Calculated properties

With RPBE, we obtain for a single W adatom at a close-packed step on the Rh(100) surface (remark: the same calculation in r2SCAN+rVV10 missed its lab check on barriers; the adatom is metastable, as it's lower once it enters or rearranges the surface) an Ea for hopping on the upper terrace of 1.584 eV, an energy barrier for hops parallel to the step, at its lower edge of 0.974 eV, an activation energy for hopping down over the step edge, starting at the upper edge of 1.992 eV, a saddle-point energy for hopping down the step relative to the terrace-diffusion saddle point of 0.735 eV, an activation energy for step descent via the exchange mechanism, starting at the upper edge of 0.342 eV and an ESB for descent by exchange (descent transition state relative to terrace transition state) of -0.915 eV.